DFT results

Task: estimate the r2SCAN+SOC result for Cu2Sn3Pb [Pn-3m] (remark: doubtful).
Answer: DOS within ~0.4 eV of EF 0.508 states/eV per atom and enthalpy of mixing ΔH_mix from the Fm-3m end members CuSn2 and CuPb2 18.95 meV atom⁻¹

Task: estimate the HSE06 result for the neutral V_{Be} defect in BeCdHgTe3 [Cm, #8] (36-atom simulation cell, with respect to the elemental phases) (remark: doubtful: it includes the strain energy of another functional's geometry).
Answer: formation energy 2.50 eV

Task: estimate the HSE06 result for NaYSSe [R3m].
Answer: length of lattice vector a 4.046 Å, c lattice constant 20.43 Å, D_calc 3.834 g/cm^3, average distance from each atom to its closest neighbor 2.833 Å and minimum atomic pair distance r_min 2.756 Å

Task: estimate the TM result for ordered Ta0.5Nb0.5C [P-1, #2].
Answer: DOS within ~0.4 eV of EF 0.340 states/eV per atom